Calculated properties

pristine ruthenium (0001) substrate, surface Ru atom (bonded to H and 9 Ru, and to C and Si of the adsorbate; 0.1 Å above the adsorbate-free surface's top heavy atom) beside reacted SiMe3Cl (split into C3H9Si (on Ru) and Cl (on Ru)), coverage 0.99 per nm²
functional: r2SCAN+rVV10
remark: other products may be lower
Ru–H bond length: 2.05 Å
lower end of the Ru–Ru bond-length range: 2.62 Å
maximum bond distance r_max(Ru–Ru): 2.76 Å
d(Ru–C_ads): 2.49 Å
d(Ru–Si_ads): 2.64 Å